{"compound": "clean Ir(111)", "system": "surface Ir atom (bonded to 9 Ir, and to Cl of the adsorbate; level with the adsorbate-free surface's top heavy atom; one of 6 alike) beside reacted SnCl4 (split into Cl3Sn (on Ir) and Cl (on Ir)), coverage 0.98 per nm²", "method": "PBEsol ΔSCF on r2SCAN+rVV10 geometries", "remark": "its lab check passed, but had no case like this; other products may be lower", "EB(Ir 4f7/2) (EF = 0, calibrated to one experimental line) [eV]": 60.49, "Ir 4f7/2 chemical shift referenced to the substrate's own Ir 4f7/2 line [eV]": -0.32}